PBEsol run on Ti2TaRh3 in P4/mmm finished: bulk modulus K = 229 GPa